Simulation summary

Compound & Space group & Case & Functional & Calculated band gap [eV] \\
\hline
TiFeIrZn & F-43m, No. 216 & up-up-down-down spin configuration & HSE06 & 0.00 \\